Calculated properties

We ran PBEsol on CuAuZn2Ge2 [R3m] (-1% uniaxial strain along [0001]) and found that its volume is 17 Å³/atom.
We ran SevenNet-l3i5 (machine-learned potential) on TaNb$_{2}$P$_{3}$ [I4/mmm] (remark: doubtful: it relaxed to a cell whose proportions differ from the given one's by over 8%) and found that its volume is 17 Å³/atom.
When Ba$_{6}$GeSnO$_{2}$ [P4/mmm] is calculated with SevenNet-0 (machine-learned potential), the isotropic shear modulus μ (Hill approximation) is 15.99 GPa, the modulus of elasticity (Hill average) is 42.03 GPa, the elastic stiffness coefficient c$_{11}$ is 59.14 GPa, the elastic stiffness coefficient c$_{12}$ is 27.43 GPa, the elastic stiffness coefficient c$_{13}$ is 26.84 GPa and the elastic stiffness coefficient c$_{33}$ is 58.95 GPa.
We ran rigid-ion Morse (force field) on SnGeSi$_{4}$O$_{12}$ [C2] (ε$_{biax}$ = -0.8% in the (001) plane) and found that its volume is 14 Å³/atom.
We ran LDA on Al$_{2}$O$_{2}$Se [I4/mmm] and found that its E$_{f}$ is -2.1 eV/atom.
We ran HSE06 on wurtzite AlAs and found that its calculated bandgap energy is 2.4 eV. As measured, AlAs (F-43m) has a band gap of 2.16 eV (approximate).
When Ge$_{2}$Si$_{2}$C [R3m] is calculated with MACE-MPA-0 (machine-learned potential), the volume is 17 Å³/atom.
We ran PBEsol on a sheet of Cd2ZnCl6 (on the lattice of Mg2ZnCl6) and found that its CBM depth below vacuum is 3.8 eV.
We ran PBE on Sc$_{3}$Ga$_{2}$N$_{5}$ [R$\bar{3}$m] and found that its hole conductivity effective mass (directional harmonic mean) is 0.496 m_e.
We ran PBEsol on RuCo$_{2}$NiSi$_{8}$ [C2/m] and found that its volume is 13 Å³/atom.
We ran optB88-vdW on Pb4S2SeTe [P2/m] (-1.5% biaxial strain in the (001) plane) and found that its volume is 30 Å³/atom.
When MnSi [F-43m] is calculated with r2SCAN (remark: doubtful: it includes the strain energy of another functional's geometry), the E$_{f}$ is 0.7 eV/atom. Experiment gives MnSi (P213) a formation enthalpy of -60.7 kJ/mol (298 K).
We ran PET-MAD-S 1.6 (machine-learned potential) on δ′-NbN [P6$_{3}$/mmc] (remark: without LO-TO splitting) and found that its highest Γ-point phonon frequency is 662 cm⁻¹.
We ran LDA on Ga$_{3}$PAs$_{2}$ [I$\bar{4}$m2] and found that its θ$_{D}$ from the mean sound velocity is 371.3 K.
We ran PET-OMat-S (machine-learned potential) on MnRuPtGa [F$\bar{4}$3m] and found that its E$_{f}$ is -0.4 eV/atom.
We ran LDA on AgAuB2C2 [No. 164] and found that its density of states N(E) averaged over approximately E$_{F}$ ± 0.2 eV is 0.246 states/eV per atom.